First-principles data

When Si on the C site neighboring Cl replacing C in 4H-SiC (4H polytype, charge +2, spin 1/2, on the hexagonal site of C and the quasi-cubic site of C, about Cs symmetry, nucleus: Si with 4 Si at 2.13 to 2.17 Å, part of the defect, 3.41 Å from the atom with the most spin) is calculated with PBEsol on HSE06 geometries (remark: the isotropic part lacks core polarization), the isotropic HFCC of ²⁹Si is 0.91 MHz and the anisotropic part b of the silicon-29 hyperfine interaction (where A∥ = a + 2b) is -0.16 MHz.